r2SCAN predicts that an O atom (neighbours In at 2.10 Å (which has 5 O), Zn at 2.15 Å (4 O), In at 2.15 Å (5 O), In at 2.19 Å (6 O); 2.65 Å from the defect) at an O vacancy holding one H (charge +1; as H on metal; the missing O was bonded to 3 In and 1 Ga; nearest metals In at 2.2 Å, In at 2.3 Å, Zn at 2.8 Å, In at 2.8 Å and Ga at 3.3 Å) in a-InGaZnO (In:Ga:Zn = 4:1:1) (remark: not checked against measurements; a learned potential made the glass; without the cell's charged background, about 0.2 eV higher per unit of positive charge; with the core hole its sign may differ) has a ΔEB(O 1s, initial state) with respect to the pristine-film O average of -0.02 eV and an initial-state oxygen 1s core-electron binding energy minus that of the same atom without the defect of 0.67 eV.
r2SCAN predicts that the nonpolar Pbcn phase of HfO2 with 6.25% of the cations replaced by Al, 6.25% by Sc and 3.12% of the O atoms removed for charge neutrality (fully relaxed, single Hf28Al2Sc2O62 SQS) (remark: not checked against measurements) has a shortest pseudocubic lattice parameter of 4.906 Å, an intermediate pseudocubic lattice parameter of 5.189 Å and a longest pseudocubic axis of 5.674 Å.